Simulation summary

Formula, System, Method, Remark, Surface-normal component of the infrared intensity per cell [km/mol]
(101)-oriented alpha-cristobalite SiO2 with 4.9 Q3 Si-OH surface sites per nm², "band of the O-H stretch of hydrogen-bonded OH bonded to Si (the lower in wavenumber of 2 such; one mode per cell) at the reacting site before the step In-O-H* + HfCl4 → In-O-HfCl3* + HCl (earlier: InMe3 binds at O-H and loses Me as CH4, then H2O replaces the grafted group's Me with OH, releasing CH4 (twice)), 1.6 nm² supercell", r2SCAN+rVV10, not checked against measurements, 170